DFT results

We ran r2SCAN molecular dynamics on the N primary knock-on atom (PKA) in trisilicon tetranitride (β-Si₃N₄-type cell of 182 atoms at 0 K, struck atom on a triad axis and bound to 3 Si atoms, momentum transfer ∥ [-0.17 -0.01 0.19 -1], 70° from the direction toward a bonded atom, along a line at a perpendicular distance of 1.2 Å from the N atom 3.8 Å in front) (remark: not checked against measurements) and found that its stored energy of the relaxed damage for a recoil energy of 15.7 eV is 8.39 eV and its stored energy of the relaxed damage for a recoil energy of 17.2 eV is 8.50 eV.
We ran PBEsol on r2SCAN geometries on the Si primary knock-on atom (PKA) in SiGe [F4̄3m, cubic] (primary knock-on atom with 4 bonds to Ge, given 20.6 eV of kinetic energy along [-1 -0.72 0.65], 11° from head-on with a bonded neighbor, aimed 0.5 Å wide of the Ge atom 2.4 Å ahead, one 144-atom simulation at 0 K) (remark: not checked against measurements) and found that its excess energy of the relaxed damaged cell over the undamaged cell is 5.42 eV.
When a recoiling Al atom in Al2O3 (corundum structure, bonded to 6 O, 190-atom cell at 0 K, kicked along [0.57 0.43 -1 -0.31], 3° from pointing at a bonded neighbour, on a line that passes 0.1 Å from the O atom 1.9 Å ahead) is calculated with r2SCAN molecular dynamics (remark: not checked against measurements), the stored energy of the relaxed damage for a recoil energy of 39.1 eV is 11.45 eV and the stored energy of the relaxed damage for a recoil energy of 42.8 eV is 11.45 eV.
We ran PBEsol on r2SCAN geometries on the C primary knock-on atom (PKA) in carborundum [F4̄3m, cubic] (individual trajectory, 184-atom cell, T = 0 K, struck atom bound to 4 Si atoms and given 46.9 eV of kinetic energy, directed about 3° from [1̄1̄1̄] and 3° from the direction of a bonding partner, Si atom 1.9 Å forward along the recoil axis at a lateral offset of 0.1 Å) (remark: not checked against measurements) and found that its excess energy of the relaxed damaged cell over the undamaged cell is 13.80 eV.
We ran r2SCAN on the O primary knock-on atom (PKA) in silicon(IV) oxide (α-quartz phase, one run, 22.6 eV primary knock-on atom with 2 bonds to Si, 180 atoms, T = 0 K, initial velocity along [0.45 0.55 -1 -0.62] at 48° to one of its bond vectors, aimed 0.6 Å off the O atom 4.5 Å ahead) (remark: not checked against measurements) and found that its excess energy of the relaxed damaged cell over the undamaged cell is 7.48 eV.
We ran RPBE on r2SCAN geometries on a recoiling Al atom in AlN [P63mc] (wurtzite structure, bonded to 4 N, 192-atom cell at 0 K, kicked about 3° off the line of one of its bonds, away from that neighbour, 67° from pointing at a bonded neighbour, 72° from the c axis, on a line that passes 1.3 Å from the Al atom 4.2 Å ahead, one trajectory after a recoil of 29.7 eV) (remark: not checked against measurements) and found that its excess energy of the relaxed damaged cell over the undamaged cell is 11.32 eV.
When the Ge primary knock-on atom (PKA) in germanium [Fd3̄m, cubic] (primary knock-on atom with 4 bonds to Ge, given 51.4 eV of kinetic energy along [-0.04 -0.73 1], 35° from head-on with a bonded neighbor, aimed 0.6 Å wide of the Ge atom 4.0 Å ahead, one 144-atom simulation at 0 K) is calculated with RPBE on r2SCAN geometries (remark: not checked against measurements), the excess energy of the relaxed damaged cell over the undamaged cell is 4.70 eV.
We ran r2SCAN on the C primary knock-on atom (PKA) in carbon [Fd3̄m, cubic] (primary knock-on atom with 4 bonds to C, given 39.1 eV of kinetic energy along [-1 -0.52 -0.09], 43° from head-on with a bonded neighbor, aimed 0.8 Å wide of the C atom 2.4 Å ahead, one 184-atom simulation at 0 K) (remark: not checked against measurements) and found that its excess energy of the relaxed damaged cell over the undamaged cell is 11.84 eV.
When the O primary knock-on atom (PKA) in hafnium dioxide (monoclinic baddeleyite structure, axes a < b < c, β = 99°, bonded to 3 Hf, 192-atom cell at 0 K, kicked along [0.79 -1 0.68], 33° from pointing at a bonded neighbour, on a line that passes 1.0 Å from the O atom 2.6 Å ahead) is calculated with r2SCAN molecular dynamics (remark: not checked against measurements), the stored energy of the relaxed damage for a recoil energy of 29.7 eV is 5.11 eV.